Computed values

[r²SCAN+rVV10] supported Ag cluster (2 atoms) on clean TiO2(110) in the rutile structure, lowest flat-lying form (remark: depends on the slab's thickness): minimum Ag–Ag distance within the cluster = 2.56 Å, shortest adsorbate–O(surface) distance = 2.31 Å, net atomic charge summed over the cluster, Bader method = 0.30 e, cluster-projected net spin moment, Hirshfeld scheme = 0.0 μB, cluster–substrate binding energy excluding the relaxation of the detached cluster (positive = bound) = 1.88 eV